First-principles data

Calculations on hexagonal InTi4SiC2 (P-6m2) with DFT (PBEsol) (remark: without LO-TO splitting) yield a highest phonon wavenumber at q = 0 (without LO–TO splitting) of 648 cm⁻¹. Calculations on cubic Ni6CdSrO8 (Pm-3) with PET-OMAD-S (machine-learned potential) yield an isotropic aggregate VS of 3.457 km s⁻¹ and a θD from the mean sound velocity of 532.4 K. With PBEsol+DMFT, we obtain for a Zn-for-Ni substitution (site 1 of 3) in tetragonal Al5CuNi3Co (P4mm) (on 1 of 12 sublattice sites) a long-time d-shell moment in the paramagnet (maximum over sites) of 0.270 μB and a highest instantaneous on-site magnetic moment of the d electrons of 1.330 μB. Calculations on a (110)-oriented monoclinic In2PdSc surface (C2/m) (slab thickness = 11.2 Å) with r²SCAN+D3(BJ) (remark: doubtful: it includes the strain energy of another functional's geometry) yield a surface energy γ of 1.3 J m-2.